Simulation summary

Crystal	Symmetry	Functional	Remark	Enthalpy of mixing ΔH_mix from the R-3 end members CdSnO3 and ZnSnO3 [meV atom⁻¹]
ZnCdSn2O6	R3	PBE	doubtful: it includes the strain energy of another functional's geometry	8.991